According to DFT-PBEsol, the (111) surface of Sc3Sn in Pm-3m (7.7 Å film) has a calculated band-gap energy of 0.00 eV.

According to rMGGAC, a (0 1 0)-oriented orthorhombic Mg4La2PtAg surface in No. 38 (film thickness 8.8 Å) has a calculated band-gap energy of 0.00 eV.